Relaxed structures from a DFT study of CO adsorbed on Ru/Si-terminated CsCl-type RuSi(110) precovered with 14.4 Si per nm²

They can include metastable forms and reference structures, such as a clean host or a free molecule. Learned potentials proposed many of the starting structures, and made any amorphous part.

A slab (CORu32Si46), relaxed in rev-vdW-DF2 with the first 32 atoms held:
80
Lattice="10.1525 0 0 -3.3842 9.5719 0 0 0 25" pbc="T T F"
Ru 0.846 1.196 6
Si 3.384 1.196 6
Ru 5.922 1.196 6
Si 8.46 1.196 6
Si 0 3.59 6
Ru 2.538 3.59 6
Si 5.076 3.59 6
Ru 7.614 3.59 6
Ru -0.846 5.982 6
Si 1.692 5.982 6
Ru 4.23 5.982 6
Si 6.768 5.982 6
Si -1.692 8.375 6
Ru 0.846 8.375 6
Si 3.384 8.375 6
Ru 5.922 8.375 6
Si 0 0 8.072
Ru 2.538 0 8.072
Si 5.076 0 8.072
Ru 7.614 0 8.072
Ru -0.846 2.393 8.072
Si 1.692 2.393 8.072
Ru 4.23 2.393 8.072
Si 6.768 2.393 8.072
Si -1.692 4.786 8.072
Ru 0.846 4.786 8.072
Si 3.384 4.786 8.072
Ru 5.922 4.786 8.072
Ru -2.538 7.179 8.072
Si 0 7.179 8.072
Ru 2.538 7.179 8.072
Si 5.076 7.179 8.072
Si 3.349 1.157 10.136
Si 0.034 3.629 10.138
Ru 2.54 3.565 10.113
Si 5.025 3.555 10.132
Ru 7.605 3.602 10.134
Ru -0.883 6.016 10.139
Si 1.746 6.025 10.139
Si 6.746 5.964 10.137
Ru 0.845 8.378 10.119
Ru 0.84 1.173 10.157
Ru 5.919 1.2 10.164
Si 8.494 1.215 10.173
Ru 4.232 5.962 10.151
Si -1.71 8.338 10.15
Si 3.42 8.412 10.174
Ru 5.922 8.358 10.183
Si 6.863 2.368 12.1
Si 1.671 2.451 12.143
Si -1.64 4.801 12.112
Ru 0.967 4.931 12.121
Si 4.973 0.025 12.153
Ru -0.742 2.585 12.219
Ru 5.766 4.607 12.238
Si 0.076 7.169 12.178
Ru 2.622 7.376 12.197
Ru -0.931 9.397 12.238
Si -3.347 9.558 12.186
Ru 7.759 0.149 12.288
Ru 4.084 2.272 12.253
Si 3.365 4.806 12.348
Ru 7.465 6.971 12.342
Si 5.048 7.092 12.257
Si 5.469 3.092 14.124
Si 7.021 5.179 14.233
Si 0.37 2.066 14.423
Si 2.755 2.139 14.434
Si -1.077 3.92 14.44
Si 0.313 5.803 14.404
Si -1.248 7.69 14.38
Si 2.435 8.901 14.361
Si 9.138 0.201 14.478
Si 7.055 1.296 14.526
Si 3.888 7.083 14.492
Si 0.127 9.524 14.59
Si 6.474 7.442 14.661
Si 2.548 5.233 14.829
C 3.301 3.651 15.365
O 4.686 3.639 15.568

A slab (CORu32Si46), relaxed in rev-vdW-DF2 with the first 32 atoms held:
80
Lattice="10.1525 0 0 -3.3842 9.5719 0 0 0 25" pbc="T T F"
Ru 0.846 1.196 6
Si 3.384 1.196 6
Ru 5.922 1.196 6
Si 8.46 1.196 6
Si 0 3.59 6
Ru 2.538 3.59 6
Si 5.076 3.59 6
Ru 7.614 3.59 6
Ru -0.846 5.982 6
Si 1.692 5.982 6
Ru 4.23 5.982 6
Si 6.768 5.982 6
Si -1.692 8.375 6
Ru 0.846 8.375 6
Si 3.384 8.375 6
Ru 5.922 8.375 6
Si 0 0 8.072
Ru 2.538 0 8.072
Si 5.076 0 8.072
Ru 7.614 0 8.072
Ru -0.846 2.393 8.072
Si 1.692 2.393 8.072
Ru 4.23 2.393 8.072
Si 6.768 2.393 8.072
Si -1.692 4.786 8.072
Ru 0.846 4.786 8.072
Si 3.384 4.786 8.072
Ru 5.922 4.786 8.072
Ru -2.538 7.179 8.072
Si 0 7.179 8.072
Ru 2.538 7.179 8.072
Si 5.076 7.179 8.072
Ru 0.85 1.196 10.138
Si 3.405 1.227 10.117
Ru 2.542 3.589 10.134
Ru 7.601 3.591 10.126
Si -1.667 8.406 10.139
Ru 0.848 8.368 10.118
Ru 5.934 8.374 10.127
Si 8.425 1.145 10.164
Ru 5.901 1.201 10.171
Si -0.028 3.539 10.16
Si 5.094 3.625 10.158
Si 1.656 5.939 10.155
Ru -0.861 5.979 10.162
Ru 4.239 5.979 10.157
Si 6.798 6.018 10.178
Si 3.364 8.328 10.158
Si 0.036 0.047 12.21
Ru 2.652 0.141 12.182
Ru 9.153 2.252 12.19
Si 1.7 2.368 12.212
Si 6.711 2.461 12.156
Ru 0.751 4.597 12.217
Si -1.673 4.747 12.19
Si 3.334 4.819 12.179
Ru 2.382 7.032 12.214
Si 5.103 7.149 12.174
Si -0.028 7.213 12.171
Ru 4.165 9.372 12.211
Si 1.74 9.512 12.179
Ru 4.25 2.587 12.277
Ru 6.028 4.901 12.251
Ru -2.46 7.37 12.253
Si 4.135 1.094 14.237
Si 6.38 0.225 14.444
Si 7.752 2.113 14.393
Si 4.146 3.819 14.418
Si -0.313 5.2 14.442
Si 7.6 5.988 14.362
Si 3.293 6.213 14.419
Si -0.208 1.33 14.464
Si 1.001 3.313 14.474
Si 1.075 7.091 14.479
Si 4.647 8.141 14.475
Si 7.125 8.39 14.546
Si -0.645 8.82 14.505
Si 6.427 4.063 14.697
C 2.656 3.397 15.599
O 2.604 3.288 16.801

A slab (CORu32Si46), relaxed in rev-vdW-DF2 with the first 32 atoms held:
80
Lattice="10.1525 0 0 -3.3842 9.5719 0 0 0 25" pbc="T T F"
Ru 0.846 1.196 6
Si 3.384 1.196 6
Ru 5.922 1.196 6
Si 8.46 1.196 6
Si 0 3.59 6
Ru 2.538 3.59 6
Si 5.076 3.59 6
Ru 7.614 3.59 6
Ru -0.846 5.982 6
Si 1.692 5.982 6
Ru 4.23 5.982 6
Si 6.768 5.982 6
Si -1.692 8.375 6
Ru 0.846 8.375 6
Si 3.384 8.375 6
Ru 5.922 8.375 6
Si 0 0 8.072
Ru 2.538 0 8.072
Si 5.076 0 8.072
Ru 7.614 0 8.072
Ru -0.846 2.393 8.072
Si 1.692 2.393 8.072
Ru 4.23 2.393 8.072
Si 6.768 2.393 8.072
Si -1.692 4.786 8.072
Ru 0.846 4.786 8.072
Si 3.384 4.786 8.072
Ru 5.922 4.786 8.072
Ru -2.538 7.179 8.072
Si 0 7.179 8.072
Ru 2.538 7.179 8.072
Si 5.076 7.179 8.072
Ru 0.863 1.195 10.139
Si 3.398 1.213 10.11
Si -0.032 3.532 10.145
Ru 7.6 3.589 10.116
Ru -0.859 5.982 10.141
Si 6.796 6.023 10.126
Si -1.672 8.405 10.135
Ru 0.848 8.373 10.134
Ru 5.919 8.389 10.134
Si 8.424 1.139 10.153
Ru 5.881 1.215 10.187
Ru 2.582 3.581 10.167
Si 5.084 3.618 10.165
Si 1.663 5.931 10.172
Ru 4.234 5.991 10.154
Si 3.356 8.324 10.174
Si 6.742 2.421 12.098
Si 0.046 0.03 12.223
Ru 2.648 0.159 12.211
Ru 9.151 2.234 12.169
Si 1.703 2.367 12.172
Ru 0.739 4.586 12.177
Si -1.666 4.741 12.155
Si 3.399 4.848 12.217
Ru 6.031 4.958 12.215
Ru 2.366 7.025 12.238
Si -0.042 7.202 12.151
Si 5.109 7.173 12.179
Ru -2.463 7.344 12.218
Ru 4.127 9.385 12.232
Si 1.71 9.51 12.207
Ru 4.309 2.644 12.453
Si 4.04 1.017 14.337
Si 7.751 1.942 14.335
Si 6.102 3.634 14.3
Si 7.381 5.71 14.274
Si 0.916 3.227 14.441
Si -0.454 5.075 14.392
Si 6.309 0.104 14.48
Si -0.202 1.183 14.466
Si 3.077 6.074 14.504
Si 0.913 6.981 14.456
Si 4.51 7.95 14.466
Si 7.03 8.143 14.516
Si -0.768 8.694 14.464
Si 3.255 3.523 14.582
C 4.755 3.607 15.777
O 4.967 3.68 16.958

A slab (CORu32Si46), relaxed in rev-vdW-DF2 with the first 32 atoms held:
80
Lattice="10.1525 0 0 -3.3842 9.5719 0 0 0 25" pbc="T T F"
Ru 0.846 1.196 6
Si 3.384 1.196 6
Ru 5.922 1.196 6
Si 8.46 1.196 6
Si 0 3.59 6
Ru 2.538 3.59 6
Si 5.076 3.59 6
Ru 7.614 3.59 6
Ru -0.846 5.982 6
Si 1.692 5.982 6
Ru 4.23 5.982 6
Si 6.768 5.982 6
Si -1.692 8.375 6
Ru 0.846 8.375 6
Si 3.384 8.375 6
Ru 5.922 8.375 6
Si 0 0 8.072
Ru 2.538 0 8.072
Si 5.076 0 8.072
Ru 7.614 0 8.072
Ru -0.846 2.393 8.072
Si 1.692 2.393 8.072
Ru 4.23 2.393 8.072
Si 6.768 2.393 8.072
Si -1.692 4.786 8.072
Ru 0.846 4.786 8.072
Si 3.384 4.786 8.072
Ru 5.922 4.786 8.072
Ru -2.538 7.179 8.072
Si 0 7.179 8.072
Ru 2.538 7.179 8.072
Si 5.076 7.179 8.072
Ru 0.853 1.193 10.138
Si 3.409 1.23 10.131
Si -0.034 3.533 10.146
Ru 2.564 3.587 10.143
Ru 7.601 3.592 10.118
Ru -0.861 5.984 10.145
Si 6.799 6.02 10.143
Si -1.668 8.405 10.137
Ru 0.849 8.372 10.129
Ru 5.926 8.381 10.132
Si 8.42 1.138 10.16
Ru 5.894 1.21 10.184
Si 5.087 3.619 10.164
Si 1.66 5.931 10.167
Ru 4.239 5.987 10.153
Si 3.361 8.323 10.168
Si 6.712 2.453 12.141
Si 0.034 0.029 12.209
Ru 2.641 0.143 12.199
Ru 9.14 2.237 12.177
Si 1.688 2.363 12.169
Ru 0.745 4.591 12.18
Si -1.662 4.737 12.164
Si 3.41 4.839 12.209
Ru 6.027 4.915 12.229
Ru 2.375 7.025 12.225
Si -0.034 7.198 12.157
Si 5.111 7.151 12.181
Ru -2.461 7.347 12.235
Ru 4.144 9.367 12.228
Si 1.723 9.512 12.191
Ru 4.264 2.605 12.355
Si 4.083 1.043 14.291
Si 7.515 5.838 14.319
Si -0.174 1.251 14.443
Si 7.774 1.998 14.372
Si -0.356 5.138 14.392
Si 6.343 0.15 14.472
Si 0.994 3.27 14.468
Si 3.344 3.533 14.524
Si 6.319 3.845 14.451
Si 3.14 6.106 14.474
Si 0.987 7.059 14.46
Si 4.555 8.005 14.473
Si 7.061 8.256 14.523
Si -0.725 8.751 14.482
C 4.827 3.681 15.74
O 4.941 3.73 16.941

A slab (CORu32Si46), relaxed in rev-vdW-DF2 with the first 32 atoms held:
80
Lattice="10.1525 0 0 -3.3842 9.5719 0 0 0 25" pbc="T T F"
Ru 0.846 1.196 6
Si 3.384 1.196 6
Ru 5.922 1.196 6
Si 8.46 1.196 6
Si 0 3.59 6
Ru 2.538 3.59 6
Si 5.076 3.59 6
Ru 7.614 3.59 6
Ru -0.846 5.982 6
Si 1.692 5.982 6
Ru 4.23 5.982 6
Si 6.768 5.982 6
Si -1.692 8.375 6
Ru 0.846 8.375 6
Si 3.384 8.375 6
Ru 5.922 8.375 6
Si 0 0 8.072
Ru 2.538 0 8.072
Si 5.076 0 8.072
Ru 7.614 0 8.072
Ru -0.846 2.393 8.072
Si 1.692 2.393 8.072
Ru 4.23 2.393 8.072
Si 6.768 2.393 8.072
Si -1.692 4.786 8.072
Ru 0.846 4.786 8.072
Si 3.384 4.786 8.072
Ru 5.922 4.786 8.072
Ru -2.538 7.179 8.072
Si 0 7.179 8.072
Ru 2.538 7.179 8.072
Si 5.076 7.179 8.072
Ru 0.845 1.184 10.143
Si 0.025 3.63 10.141
Ru 2.557 3.562 10.112
Ru 7.611 3.587 10.12
Ru -0.867 6 10.133
Si 1.736 6.023 10.143
Ru 4.226 5.976 10.143
Si 6.751 5.956 10.146
Ru 0.854 8.375 10.125
Si 3.351 1.157 10.161
Ru 5.909 1.212 10.176
Si 8.492 1.232 10.181
Si 5.047 3.565 10.157
Si -1.715 8.336 10.166
Si 3.415 8.42 10.187
Ru 5.921 8.371 10.15
Ru 0.974 4.903 12.121
Si 0.032 0.023 12.211
Si 5.004 0.027 12.17
Si 6.793 2.395 12.194
Si 1.668 2.453 12.157
Ru -0.756 2.573 12.197
Ru 5.847 4.673 12.206
Si 8.403 4.798 12.154
Si 0.05 7.147 12.183
Si 5.076 7.142 12.188
Ru 2.614 7.343 12.215
Ru -0.91 9.447 12.207
Ru 7.749 0.144 12.251
Ru 4.107 2.309 12.293
Si 3.385 4.815 12.258
Ru 7.527 7.075 12.25
Si 0.28 1.964 14.413
Si 2.696 1.994 14.425
Si 5.158 3.2 14.361
Si -1.11 3.874 14.433
Si 0.395 5.674 14.419
Si 3.832 6.974 14.409
Si -1.277 7.465 14.381
Si 2.32 8.773 14.41
Si 9.035 0.077 14.514
Si 6.911 1.206 14.516
Si 6.79 4.842 14.534
Si 6.369 7.243 14.507
Si 0.005 9.358 14.595
Si 2.618 5.136 15.134
C 3.486 3.467 15.252
O 3.122 4.186 16.468
